Computed values

| compound | space group | theory | remark | ΔHf [eV per atom] |
|---|---|---|---|---|
| In4BAs3Sb2 | R3m | WC | doubtful: it includes the strain energy of another functional's geometry | 0.15 |